First-principles data

At the BEEF-vdW against the same mixture relaxed again level, strontium dialuminate in C2/c (compare: mixture) shows an E(compound) − E(competing-phase mixture) in BEEF-vdW of -15 meV atom⁻¹.